First-principles data

Compound	Symmetry	Case	Method	Remark	Result
wurtzite AlN	-	vacancy–carbon complex (V_Al–C_N), net spin 0 μB at charge 0 and 1 μB at charge -1, in a metastable form at charge -1	DD-r2SCAN	it has rearranged away from the named sites; one charge is never the lowest (negative U); the same atoms are lower as another defect	(0/-) level relative to the valence band maximum 4.49 eV; (0/-) level's depth below the conduction band minimum 2.16 eV
reaction Ni(tmeda)Cl* + AlH(CH3)2Cl* → NiH(tmeda)Cl* + Al(CH3)2Cl* on Al-terminated NiAl(100)	-	tmeda: tetramethylethylenediamine	harmonic transition-state theory on optB88-vdW//rev-vdW-DF2	the same calculation in rev-vdW-DF2 missed its lab check on barriers; the barrier may be far too high, as the path may not begin at the reactant's lowest pose; no saddle, as the path falls straight to the products	log10 of the reverse rate coefficient in s⁻¹ per surface site at 300 °C, for unit coverages of the reacting species 5.9
amorphous Ga-Zn oxide (Ga:Zn = 5:1)	-	O atom (bonded to 3 Ga; 2.65 Å from the defect) at interstitial H (charge -1; as H on metal; nearest metals Ga at 1.6 Å, Ga at 2.3 Å, Ga at 2.6 Å, Ga at 3.0 Å and Ga at 3.2 Å)	LAK on r2SCAN geometries	such values missed their lab check; a learned potential made the glass; usually not the lowest form at this charge	¹⁷O C_Q 5.49 MHz
ZrHfO4	P2_1	potassium incorporated on the hafnium sublattice (K_Hf), an ordered alloy	DD-RSH-CAM	-	distance between K and its nearest neighbor O in the -3 charge state 2.29 Å; distance of the K atom from the lattice site, charge -3 0.10 Å
4H-SiC	P6_3mc	oxygen–boron complex (O_C–B_Si), 4H polytype, charge 0, Cs symmetry, local vibrational mode: the only one, mostly of atoms other than the defect's B and O, in a phonon gap	PBEsol at r2SCAN's lattice	its lab check passed, but had no case like this	mode frequency (harmonic) 707 cm-1
O monomer on bare ZrN(100)	-	-	rev-vdW-DF2	the same calculation in r2SCAN+rVV10 missed its lab check on barriers; the program warned about an electronic state	hopping barrier along the easiest diffusion direction 0.300 eV
one Zn atom replacing an Si atom in the topmost plane of the C54-TiSi2(131) surface terminated by both Si and Ti	-	axes a < b < c	rev-vdW-DF2	-	z(Zn) − z(top atoms of clean surface) 0.38 Å; off-site relaxation distance of zinc 0.39 Å; Zn–Ti NN distance 2.65 Å; Zn–Si NN distance 2.68 Å; Bader charge on Zn -0.28 e; largest shift in a host atom's position 0.08 Å
sphalerite (ZnS)	-	gold incorporated on the zinc sublattice (Au_Zn), charge -1, atom: S with 3 Zn at 2.28 Å and 1 Au at 2.48 Å, 2.5 Å from the defect	r2SCAN	-	QTAIM atomic charge of S in the ground state -0.85 e; change in S Bader charge relative to the perfect crystal 0.09 e